Computed values

PBEsol run on cubic copper in Fm-3m, no. 225, random substitution of copper by platinum, 2.9 defects per 100 lattice sites finished: typical Pt–Pt nearest-neighbor distance = 3.98 Å, typical distance d(Pt–Cu) to the closest Cu atom = 2.54 Å, typical Cu–Cu nearest-neighbor distance = 2.50 Å